Computed values

| crystal | symmetry | system | functional | remark | result |
|---|---|---|---|---|---|
| MgPd₅Ag₄(1 0 1) slab | P4/mmm, No. 123 | 9.3 Å slab | HSE06 | - | work function 4.4 eV |
| Ga₆AlP₃As₄ | Cm, No. 8 | neutral phosphorus vacancy defect (site 1 of 3), 42-site supercell | HSE06 | doubtful: a missing or small moment may come from starting with too little spin, or none | computed widest gap near the Fermi level 0.390 eV; computed gap between filled and empty levels 0.000 eV; net spin moment of the cell 0.000 μB; largest spin moment on one atom 0.000 μB |
| In2Al3PAs4 | P1 | Si substituting for P, 1 in 4 | r2SCAN+SOC | doubtful: it includes the strain energy of another functional's geometry | substitution energy 2.4 eV |
| Cu3PS4 | Pmn21 | Bi substituting for S (site 2 of 3), 1 in 16 | r2SCAN | - | lattice constant a 7.232 Å; lattice constant b 6.373 Å; lattice constant c 6.135 Å; mean distance from the doped site to its 4 nearest neighbours 2.574 Å; change in volume per atom 3.098 % |
| YScN₂(0 1 0) slab | C2/m, No. 12 | 14.9 Å slab | PBEsol | - | computed band gap 0.0 eV |
| CrIr2Rh | I-4m2 | (100) surface, 7.5 Å film | LDA | - | net moment 0.4 μB/atom |
| CdGeBr4 | C2/m | sheet, 2 layers | HSE06 | - | ionization energy 7.0 eV |
| ZrMn₆AlSn₅ | P6̄m2, No. 187 | - | PBEsol+DMFT | - | largest lasting moment of a d shell in the paramagnet 2.951 μB; largest instantaneous moment of a d shell 3.267 μB |